First-principles data

tetragonal Mg₄Pt₅Al (P4/mmm), (101) face, d_slab = 8.6 Å / PBEsol / computed energy gap: 0.00 eV
monoclinic Ag₃In₂GaSe₆ (C2) / HSE06 / lattice constant a: 8.648 Å / b-axis lattice constant: 11.62 Å / cell length c: 13.69 Å
tetragonal ordered In₀.₈Ga₀.₂N (I4/m) / r2SCAN / lattice constant a: 7.237 Å / cell length c: 4.607 Å / density: 8.246 g/cm^3 / avg. NN distance rNN: 2.220 Å / average distance from N to its 6 nearest neighbors: 2.295 Å
hexagonal Ca₃CuIn₃Si₂ (P6̄2m) / PBEsol / incompressibility: 60 GPa
tetragonal Y₅Zn (P4/mmm) / optPBE-vdW / N(E) within ~0.2 eV of EF: 1.296 states/eV per atom
YbPt3 (Pm-3m) / HSE06 / N(E) within ~0.2 eV of EF: 1.666 states/eV per atom / ⟨vF⟩: 2.195 10⁵ m/s
trigonal Ga₂Al₂P₃As (P3m1), (112̄0) face, d_slab = 7.8 Å / HSE06 / avg. NN distance rNN: 2.339 Å / separation of the film's two opposite outermost atomic planes: 6.513 Å / minimum distance between any two atoms: 2.297 Å
cubic CaYAgAl (F4̄3m), (110) face, d_slab = 10.2 Å / r2SCAN / work function Φ: 3.26 eV